First-principles data

Formula; Theory; Conduction band discontinuity ΔEc (positive if higher in InAs0.25P0.75) [eV]; Valence band discontinuity ΔEv (positive if higher in In0.6875Ga0.3125As) [eV]; Computed Eg(In0.6875Ga0.3125As) [eV]; Computed Eg(InAs0.25P0.75) [eV]
In0.6875Ga0.3125As/InAs0.25P0.75 on In0.625Al0.375As(001); HSE06 + SOC; 0.303; 0.316; 0.464; 1.08